crystal  system  theory  remark  result
transition state of the gas-phase abstraction Rh(EtCp)(CO)2 + CH3 → Rh(cyclo[C(CHCH3)CHCHCHCH])(CO)2 + CH4  via the spin-doublet route  ωB97X-D3(BJ)  -  C-H distance (breaking bond) 1.27 Å; C–H Mayer BO (bond being broken) 0.56; C-H distance (forming bond) 1.43 Å; Mayer bond order of the developing carbon–hydrogen bond 0.48
product complex of the gas-phase abstraction Ru(cod)(CO)3 + O → Ru(cyclo[CH2CH2CHCHCH2CHCHCH])(CO)3 + OH  triplet; cod: 1,5-cyclooctadiene  ωB97X-D3(BJ)  -  C-H bond length (bond that breaks during the reaction) 3.67 Å; MBO(C–H) for the bond broken during the reaction 0.00; O-H internuclear distance for the bond formed in going from reactants to products 0.96 Å; Mayer bond order of the O–H bond formed in the reaction 0.97
Cu(Me-amd) + CH3 → Cu(CH3NC(CH2)NCH3) + CH4 in the gas phase  Me-amd: N,N'-dimethylacetamidinate  ωB97X-D3(BJ)  -  R_C–H (reacting bond in reactant 1) 1.10 Å; MBO of the reacting C–H bond in reactant 1 0.94; atomic charge of Cu in the first reactant from Hirshfeld population analysis 0.38 e; q_Hirshfeld(C) at the reaction site in the first reactant -0.11 e
gas-phase abstraction Ni(Me-amd)2 + CH3 → Ni(CH3NC(CH2)NCH3)(Me-amd) + CH4  Me-amd: N,N'-dimethylacetamidinate  ωB97X-D3(BJ)  -  R_C–H (reacting bond in reactant 1) 1.10 Å; MBO of the reacting C–H bond in reactant 1 0.94; atomic charge of Ni in the first reactant from Hirshfeld population analysis 0.18 e; q_Hirshfeld(C) at the reaction site in the first reactant -0.10 e
transition state of the gas-phase abstraction Ru(CH2CHCHCH2)(PhEt) + NH2 → Ru(cyclo[C(CH2CH2)CHCHCHCHCH])(CH2CHCHCH2) + NH3  doublet path; PhEt: ethylbenzene  ωB97X-D3(BJ)  -  C-H distance (breaking bond) 1.31 Å; C–H Mayer BO (bond being broken) 0.56; N-H distance (forming bond) 1.27 Å; Mayer bond order of the developing nitrogen–hydrogen bond 0.53
the gas-phase oxidative addition Ru(Me-amd)2(CO) + CH4 → RuH(Me-amd)2(CH3)(CO)  Me-amd: N,N'-dimethylacetamidinate  ωB97X-D3(BJ)  a species has a lower, rearranged form; the path may end in a higher isomer of the product  separation in the product of the carbon and hydrogen atoms whose bond was cleaved 3.30 Å; residual C···H Mayer bond order in the product after cleavage of that bond 0.00; interatomic distance R(Ru-C) of the newly created bond in the product 2.12 Å; Mayer bond index for the Ru-C bond formed in the product 1.00; interatomic distance R(Ru-H) of the newly created bond in the product 1.55 Å; Mayer bond index for the Ru-H bond formed in the product 0.82
the reactant complex of the gas-phase abstraction Ti(N(CH3)2)2Cl2 + CH3 → Ti(CH3NCH2)(N(CH3)2)Cl2 + CH4  doublet  ωB97X-D3(BJ)  -  C-H bond length (bond that breaks during the reaction) 1.11 Å; MBO(C–H) for the bond broken during the reaction 0.94; C-H internuclear distance for the bond formed in going from reactants to products 3.31 Å; Mayer bond order of the C–H bond formed in the reaction 0.00
the gas-phase abstraction W(CH3)6 + CH3 → W(CH2)(CH3)5 + CH4  -  ωB97X-D3(BJ)  -  R_C–H (reacting bond in reactant 1) 1.10 Å; MBO of the reacting C–H bond in reactant 1 0.94; atomic charge of W in the first reactant from Hirshfeld population analysis 0.64 e; q_Hirshfeld(C) at the reaction site in the first reactant -0.24 e
reactant complex of the gas-phase abstraction Sc(acac)3 + CH3 → Sc(CH3C(O)CHC(CH2)O)(acac)2 + CH4  doublet; acac: acetylacetonate  ωB97X-D3(BJ)  -  C-H bond length (bond that breaks during the reaction) 1.10 Å; MBO(C–H) for the bond broken during the reaction 0.95; C-H internuclear distance for the bond formed in going from reactants to products 3.03 Å; Mayer bond order of the C–H bond formed in the reaction 0.00
transition state of the gas-phase abstraction Pt(MeCp)(CH3)3 + Br → Pt(cyclo[C(CH2)CHCHCHCH])(CH3)3 + HBr  via the spin-doublet route  ωB97X-D3(BJ)  -  C-H distance (breaking bond) 1.58 Å; C–H Mayer BO (bond being broken) 0.29; Br-H distance (forming bond) 1.54 Å; Mayer bond order of the developing bromine–hydrogen bond 0.74